Simulation summary

optB86b-vdW gives hexagonal ZrWS₄ [No. 187] (on the lattice of WMoS4) (remark: doubtful) a DOS near EF (about ±0.2 eV) of 0.191 states/eV per atom.
DFT-PBE gives monoclinic Pd₅PtGe₂Si [No. 6] (-2% uniaxial strain along [100]) a first-shell Si bond distance (max.) of 2.651 Å and a mean strain normal to the load axis of 0.938 %.
HSE06@PBE gives MgCd2ZnS4 [Pm] (+2.4% biaxial strain in the (001) plane) a calculated energy band gap of 2.53 eV.
MACE-MPA-0 (machine-learned potential) gives monoclinic Cu₅In₃O₄ [No. 12] (at 5 GPa) a cell volume per atom of 15.0 Å^3/atom.
DFT-PBEsol gives orthorhombic ZnB₄In [No. 47] a density of 6.166 g/cm^3, a mean NN distance of 2.022 Å, a unit-cell parameter a of 3.124 Å, a b-axis length of 3.568 Å, a unit-cell edge length c of 5.399 Å and an average distance from the In site to its 12 nearest neighbors of 2.552 Å.
PW91 predicts that monoclinic ordered Hf₀.₇₅Ti₀.₂₅N [No. 12] (+1.5% biaxial strain in the (010) plane) has a DOS near EF (about ±0.2 eV) of 0.384 states/eV per atom.
DFT-PBEsol predicts that rhombohedral CdMgSSe [No. 160] has a cell volume per atom of 25.4 Å^3/atom.
DFT-r2SCAN gives trigonal ordered MoS₀.₅Se₁.₅ [No. 156] (remark: doubtful: it includes the strain energy of another functional's geometry) an E_form of -0.79 eV/atom.